First-principles data

titanium cluster (n = 5) on a monolayer MoTe2 support, lowest-energy flat-lying configuration by r2SCAN+rVV10 (remark: the flat form isn't level) → shortest Ti-Ti distance within the cluster 2.36 Å, shortest distance to a surface Te atom 2.66 Å, net Bader charge on the cluster 2.53 e, net Hirshfeld spin moment on the cluster 4.7 μB, adhesion energy against the free cluster frozen in this shape (positive if bound) 5.92 eV